[PBEsol] Cs2CdS2O6 in R-3m: lattice constant a = 5.631 Å, lattice constant c = 20.91 Å, density = 4.670 g/cm³, mean distance to the nearest neighbour = 1.899 Å